First-principles data

clean β-Ga2O3(010) surface, surface O atom (bonded to 3 Ga; 0.1 Å above the adsorbate-free surface's top heavy atom) beside reacted TaCl5 (split into Cl4Ta (on Ga and O) and Cl (on Ga)), adsorption density 0.73 nm⁻²
functional: r²SCAN+rVV10
remark: the surface is metastable, as it has a lower form; other products may be lower
shortest bond length O-Ga: 1.81 Å
longest bond length O-Ga: 2.05 Å

zinc-blende ZnSe (F-43m), vacancy of Zn, in its lowest form at each charge
functional: r²SCAN
remark: not checked against measurements
lowest principal value of the elastic dipole (positive if it expands the crystal) (charge 0): -4.6 eV
middle principal value of the elastic dipole (positive if it expands the crystal) (charge 0): 1.0 eV
highest principal value of the elastic dipole (positive if it expands the crystal) (charge 0): 3.0 eV

bare, unpassivated amorphous HfO2, O atom (bonded to H and C, and to Hf of the surface; donating an H bond to O) of intact adsorbed EtOH, adsorption density 0.84 nm⁻²
functional: PBEsol ΔSCF on r²SCAN+rVV10 geometries
remark: not checked against measurements; one small patch, and a learned potential made the glass; at best metastable, as a reacted form is lower
core-level O 1s binding-energy shift (relative to O bonded to H and C in gaseous EtOH): -0.91 eV

Sb at the coincidence interface of Mo(110) with Ru(0001), substituting for Mo 1.2 Å from the interface plane, one solute atom per 1.05 nm², matched at 15:16 surface cells, rotated by 24.7°, Ru strained by 3% and 0.9%
functional: r²SCAN
remark: not checked against measurements; an idealized interface, with no sites tried inside the Ru
segregation energy from a substitutional site in bulk Mo (negative if bound): -0.45 eV

C on Si's site with added H near the interface of pseudomorphic Si0.75Ge0.25 on Si(001), 3.4 Å on the silicon side of interface no. 1
functional: HSE
remark: one site in one model; one charge is only metastable; this method missed its lab check
transition level above valence band of Si0.75Ge0.25 (+1/0): -0.04 eV

OH-terminated α-cristobalite SiO2(101) with 4.9 single Si-OH groups per nm², band of the skeletal bend at CH bonded to two C and Ru (mixed with the bend of CH bonded to two C and Ru; skeletal bend at Ru bonded to five C and two O; the higher in wavenumber of 2 such; one mode per cell) at the reacting site before the step O-Ru(C5H5)* + H2O → O-Ru(OH)* + CpH (earlier: RuCp2 binds at O-H and loses Cp as CpH), A_cell = 1.6 nm²
functional: r²SCAN+rVV10
share of the named motion in the band: 50 %

amorphous indium gallium oxide with an atomic In:Ga ratio of 2:1, O atom (bonded to 3 In and 1 Ga; 3.71 Å from the defect) at an O vacancy (charge 0; the missing O was bonded to 4 In; nearest metals In at 1.7 Å, In at 1.9 Å, In at 2.3 Å, In at 2.4 Å and Ga at 3.5 Å)
functional: r²SCAN
remark: such values missed their lab check; a learned potential made the glass; it may ionize in a larger cell
quadrupole coupling C_Q of ¹⁷O: 3.34 MHz
field-gradient asymmetry η: 0.32

the reaction MoOCl4* → MoCl4* + O* on Mo(321) precovered with 10.8 NH per nm², 1.11 nm² cell
functional: optB88-vdW//rev-vdW-DF2
remark: the same calculation in rev-vdW-DF2 missed its lab check on clean surfaces' barriers; the layer rearranges into a higher form than its reference, and a lower one may exist; only an estimate, as no saddle converged
energy of the transition state relative to the gas-phase reactant: -3.22 eV

diamond cubic Si (Fd-3m), Au on Si's site next to Te on Si's site, charge -1, atom: Au with 3 Si at 2.34 Å and 1 Te at 2.71 Å, part of the defect
functional: PBEsol ΔSCF on r²SCAN geometries
remark: such values missed their lab check, which had only other elements; the reference defect: the ground state's spin is unsure; one k-point can split like atoms by about 0.3 eV; the frozen core may make Au's shifts too large; less sure, as charge may have moved towards the hole
core-level Au 4f binding-energy shift (relative to Au on Si's site at charge -1): -0.65 eV

CuAu-I ordered In0.5Ga0.5As (P-4m2), Br_i, atomically ordered alloy, minimum-energy site along the migration pathway
functional: HSE
remark: not checked against measurements
relaxation volume (charge -1, Fermi level at the valence band top): 26.5 Å³
relaxation volume (charge -1, Fermi level at the conduction band bottom): 9.9 Å³

AlN(10-10), with one OH on each top Al and one H on each top N, band of the O-H stretch of hydrogen-bonded OH bonded to Al and Hf (one mode per cell) at the reacting site after the step O-H* + HfCl4 → O-HfCl3* + HCl, 0.9 nm² cell
functional: GGA-PBEsol
remark: the product may have lower forms
mean length of the stretching bonds: 1.000 Å

dangling bond on an As atom back-bonded to two Ga atoms close to the As-terminated GaAs(001)/Al₂O₃ interface, 0.7 Å into the GaAs from interface 1, the upper As-terminated (001) face of GaAs against Al2O3, total charge 0, reaction: among the atoms of As-H + HF, a step that breaks As-H and F-H and forms As-As and H-H
functional: HSE
remark: one path at one site in one model; a more direct path may be much lower; a doubtful saddle; no saddle lies above both ends; not checked against measurements
energy of the transition state relative to the neutral passivated site alone and HF in the gas: -0.05 eV

reaction Pt(CH3)2(cod)* → Pt(cyclo[CH2CH2CHCHCH2CHCHCH])(CH3)2* + H* on Pt(111), cod: 1,5-cyclooctadiene
functional: rev-vdW-DF2
remark: this method puts whole depositions too far uphill; an adsorbate's ring lies on the surface, and has nearly left its metal
reaction energy (each species adsorbed separately): -0.47 eV

amorphous In-Zn oxide (In:Zn = 1:5), O atom (bonded to 2 In and 3 Zn; 3.66 Å from the defect) at interstitial H (charge -1; as a hydroxyl; nearest metals Zn at 2.5 Å, Zn at 2.5 Å, Zn at 2.6 Å, Zn at 2.7 Å and In at 2.9 Å)
functional: r²SCAN
remark: such values missed their lab check; a learned potential made the glass; it may ionize in a larger cell; metals trap two of the electrons, and in HSE06 such forms are almost never as stable as charge +1; includes a lasting rearrangement of the glass
quadrupole coupling C_Q of ¹⁷O: -0.93 MHz
field-gradient asymmetry η: 0.68

uncoated RuAl(110) substrate, ordered monolayer of the thiol C11H24S (R-SH → RS* + ½ H2, R = undecyl), 3.19 molecules per square nanometre, with 2 in the computational cell
functional: r²SCAN+rVV10 on rev-vdW-DF2 geometries
remark: this kind of calculation missed its lab check; r2SCAN+rVV10's magnetism here may be an artefact; such changes were mostly too negative
change in work function on coating: -1.06 eV

Ge(100) 2×1 with both atoms of every dimer bearing one Cl, and F in place of 3.1 Cl per nm², removal of one surface atom as GeF(g), A = 1.28 nm² per surface cell
functional: r²SCAN+rVV10
remark: not checked against measurements; an upper bound
removal energy (at the easiest site found, with any ligands taken from the surface): 4.46 eV

bare InP (110) substrate, Cl atom (in Cl3Si; bonded to Si; one of 3 alike) of reacted SiCl4 (split into Cl3Si (on P) and Cl (on In)), adsorption density 0.68 nm⁻²
functional: r²SCAN on r²SCAN+rVV10 geometries
remark: other products may be lower
Bader charge of Cl (ground state): -0.74 e
Bader charge of Cl (with the core hole, counting its charge): -0.03 e
adsorbate's gain of Bader electrons with the core hole (which overstates the charge transfer): 0.43
range of the initial-state Cl 2p3/2 shifts over the like atoms (highest less lowest): 0.39 eV

bare β-Si3N4(0001), reaction AlMe3 → AlMe2* + Me* (dissociative adsorption), 1.50 nm² cell
functional: r²SCAN+rVV10
highest occupied level of the slab (before the step, relative to vacuum): -6.21 eV
lowest unoccupied level of the slab (before the step, relative to vacuum): -3.34 eV

glassy In2O3, O atom (bonded to 4 In at 2.12 to 2.29 Å), defect-free quenched configuration #6
functional: r²SCAN with semicore states
remark: such values missed their lab check; a learned potential made the glass; the sign means little, as η is near 1
quadrupole coupling C_Q of ¹⁷O: 1.81 MHz

amorphous In-Ga-Zn-O (In:Ga:Zn = 2:1:1), O atom (bonded to 2 In and 1 Zn; 2.79 Å from the defect) at an O vacancy holding one H (charge -1; as H on metal; the missing O was bonded to 1 In, 1 Ga and 1 Zn; nearest metals Ga at 1.5 Å, In at 1.9 Å, Zn at 2.4 Å, Ga at 3.4 Å and Ga at 3.6 Å)
functional: r²SCAN
remark: not checked against measurements; a learned potential made the glass; it may ionize in a larger cell; metals trap two of the electrons, and in HSE06 such forms are almost never as stable as charge +1; without the cell's charged background, about 0.2 eV higher per unit of positive charge; with the core hole its sign may differ
initial-state O 1s binding-energy shift (relative to its element's mean in the defect-free film): -0.33 eV
initial-state O 1s binding-energy shift (relative to the same atom without the defect): 0.01 eV

hexagonal La2O3 (P-3m1), V_O-Sr_La associate, charge +1, on the O site with 4 La at 2.37 to 2.45 Å, atom: O with 6 La at 2.51 to 2.83 Å, 5.0 Å from the defect
functional: r²SCAN ΔSCF
remark: such values missed their lab check
core-level O 1s binding-energy shift (relative to the same site in the perfect crystal): 0.25 eV
core-level O 1s binding-energy shift (relative to the mean over O's sites in the perfect crystal): -0.01 eV
initial-state part of the O 1s shift (relative to the same site in the perfect crystal): 0.23 eV
final-state (screening) part of the O 1s shift (relative to the same site in the perfect crystal): 0.02 eV

pristine Al(111), C atom (in C3H9Pt; bonded to 3 H and Pt; C-Pt 2.13 Å; one of 2 alike) of reacted Pt(MeCp)Me3 (split into C3H9Pt (on Al) and C6H7 (on Al)), adsorption density 0.91 nm⁻²
functional: RPBE ΔSCF on r²SCAN+rVV10 geometries
remark: not checked against measurements; other products may be lower
core-level C 1s binding-energy shift (relative to C bonded to 3 H and Pt in gaseous Pt(MeCp)Me3, after adding the adsorbate-free surface's work function): -1.80 eV

OsSi (Pm-3m), free-standing 0.83 nm thick (110) film, 4-layer slab
functional: RPBE on rescaled r²SCAN geometries
remark: not checked against measurements
excess energy over the bulk crystal (0 K): 0.310 eV/atom
excess energy per nominal surface area (0 K): 1.59 J/m²

first saddle point on the reaction path for Si–O bond rupture by H3PO4 in water-solvated Si(OH)3-OSiH3 (cluster model for SiO2), 2 further explicit waters, etchant at 1 mol/L, associative path; at this point: Si-O forms
functional: B3LYP-D4/C-PCM
remark: a structure keeps a stray imaginary mode
Si-O distance (bond to the leaving group): 1.672 Å
magnitude of the imaginary frequency: 115 cm-1
Si-O distance (forming bond): 2.198 Å
angle between the forming bond and the bond to the leaving group: 179 degrees